| Formula | System | Functional | a-axis length [Å] | Cell length b [Å] | Unit-cell parameter c [Å] | ⟨d_NN⟩ (dopant site, 6-fold coordination) [Å] | Relative change in volume per atom [%] |
|---|---|---|---|---|---|---|---|
| M'-type yttrium tantalate | substitutional gadolinium impurity at the tantalum site (GdTa), 1 of 4 replaced | PBEsol | 5.208 | 5.404 | 5.262 | 2.270 | 1.754 |